{"formula": "Bi2Sb3Te5", "sg": "Pm", "xc": "r2SCAN+U+rVV10", "density [g/cm3]": 7.17, "energy relative to the most stable decomposition products [meV/atom]": 41, "electronic DOS g(E_F) [per eV per atom]": 0.34}
{"formula": "Sc31GaSe32S16", "sg": "#12", "case": "(100) slab", "xc": "r2SCAN", "surface energy σ [J/m²]": 1.20}
{"formula": "NaBa3Ge4", "sg": "#59", "case": "(001) slab", "xc": "r2SCAN", "surface energy σ [J/m²]": 0.27}
{"formula": "WPtSi4", "sg": "#64", "case": "(101) slab", "xc": "r2SCAN", "work function φ [eV]": 4.75}
{"formula": "Rh7Au5Be10", "sg": "#38", "xc": "r2SCAN", "average volume per atom [A^3/atom]": 11.7}
{"formula": "Ti4AlPbC2", "sg": "P63/mmc", "xc": "r2SCAN", "total magnetic moment per atom [μ_B/atom]": 0.00}
{"formula": "Cu2GaAlS4", "sg": "I-4", "xc": "the study of doping limits (r2SCAN, against HSE06's band edges)", "p-type doping limit above the VBM [eV]": -0.27, "n-type dopability limit below the conduction-band minimum (CBM) [eV]": 1.04}
{"formula": "NaLiGe", "sg": "#166", "xc": "r2SCAN+rVV10", "average volume per atom [A^3/atom]": 21.1}
{"formula": "FePtB", "sg": "#63", "case": "no spin", "xc": "r2SCAN", "density [g/cm3]": 14.01, "E_coh [eV/atom]": 5.57, "electronic DOS g(E_F) [per eV per atom]": 0.615}
{"formula": "Cu2MgSiSe4", "sg": "#121", "xc": "PBEsol", "density [g/cm3]": 4.77, "energy relative to the most stable decomposition products [meV/atom]": 23, "observed": "Cu2MgSiSe4 (phase not stated): density = 4.676 g/cm³ (single crystal, orthorhombic, calculated from X-ray cell)"}
{"formula": "V2MnB2", "sg": "P4/mbm", "case": "(201) surface, no spin", "xc": "r2SCAN", "surface energy σ [J/m²]": 3.45}
{"formula": "CsSc10Te12", "sg": "#147", "xc": "r2SCAN", "density [g/cm3]": 5.36, "energy relative to the most stable decomposition products [meV/atom]": 5, "E_coh [eV/atom]": 4.37, "electronic DOS g(E_F) [per eV per atom]": 0.49}
{"formula": "PbGe12Si11O48", "sg": "#5", "case": "(201) slab", "xc": "r2SCAN", "remark": "may be polar", "surface energy σ [J/m²]": 1.51}
{"formula": "Na11Sb3S16", "sg": "P1", "case": "(01-1) surface", "xc": "r2SCAN", "surface energy σ [J/m²]": 0.23}
{"formula": "TaNi2Cu", "sg": "#12", "xc": "r2SCAN", "total magnetic moment per atom [μ_B/atom]": 0.00}
{"formula": "CsPt5Ga8", "sg": "#164", "xc": "r2SCAN", "shear modulus of elasticity [GPa]": 19, "E [GPa]": 52}
{"formula": "Pd13Tl2", "sg": "#69", "xc": "r2SCAN", "remark": "the magnetic order is undecided", "total magnetic moment per atom [μ_B/atom]": 0.14}
{"formula": "Ag2CuVO4", "sg": "#9", "xc": "r2SCAN", "heat of formation [eV/atom]": -1.32}
{"formula": "CrO3 (chromic anhydride)", "sg": "#40", "xc": "r2SCAN+rVV10", "shear modulus of elasticity [GPa]": 10, "E [GPa]": 26}
{"formula": "NaGdHg30Se8S24", "sg": "#8", "xc": "r2SCAN+rVV10", "remark": "the magnetic order is undecided", "total magnetic moment per atom [μ_B/atom]": 0.11}
{"formula": "LiSr5GdMg5O12", "sg": "#11", "xc": "HSEsol", "average volume per atom [A^3/atom]": 12.6}
{"formula": "Na3Ga3SiSe8", "sg": "P4/nbm", "xc": "r2SCAN+rVV10", "average volume per atom [A^3/atom]": 24.2}
{"formula": "BaCo2(AsO4)2 (barium cobalt arsenate)", "sg": "#148", "xc": "r2SCAN", "remark": "the magnetic order is undecided", "maximum local moment m_max [μ_B]": 2.57, "magnetisation μ_0M [T]": 0.41, "energy of the lowest non-ferromagnetic order relative to the ferromagnetic state [meV per magnetic atom]": 0.0, "observed": "ordered moment = 2.9 μB (single crystal, for Co, 4.2 K, helimagnetic, moments in (001) plane, neutron diffraction)"}
{"formula": "Zn3Al4O9", "sg": "#15", "xc": "a calculation of effective masses (r2SCAN on HSE06's structure, without spin-orbit coupling)", "energy separation between the highest and second-highest valence bands at the VBM k-point [eV]": 0.14}
{"formula": "Mg2Pt6B", "sg": "#225", "xc": "r2SCAN", "average volume per atom [A^3/atom]": 14.7}
{"formula": "Bi2O2Te (bismuth oxytelluride)", "sg": "#139", "case": "(112) slab", "xc": "r2SCAN+rVV10", "surface energy σ [J/m²]": 0.60}
{"formula": "Hg3ScHf5N5", "sg": "#156", "xc": "r2SCAN", "average volume per atom [A^3/atom]": 14.4}
{"formula": "Sr4U2O9", "sg": "#14", "xc": "r2SCAN+U", "remark": "the magnetic order is undecided", "total magnetic moment per atom [μ_B/atom]": 0.07}
{"formula": "ScNi4In", "sg": "#216", "xc": "r2SCAN", "density [g/cm3]": 8.21, "energy relative to the most stable decomposition products [meV/atom]": -54, "E_coh [eV/atom]": 4.57, "electronic DOS g(E_F) [per eV per atom]": 0.74}
{"formula": "LiLa3SiS7", "sg": "#173", "xc": "r2SCAN+rVV10", "density [g/cm3]": 4.21, "energy relative to the most stable decomposition products [meV/atom]": -36, "E_coh [eV/atom]": 5.44, "observed": "density = 4.218 g/cm³ (hexagonal, calculated from lattice parameters)"}
{"formula": "YV7O19", "sg": "P63mc", "xc": "DD-r2SCANH with spin-orbit coupling", "calculated bandgap [eV]": 5.96}
{"formula": "InSeS", "sg": "P21/c", "xc": "r2SCAN+rVV10", "remark": "no self-trapped carrier was found", "self-trapping energy E_ST of a hole [eV]": 0.00}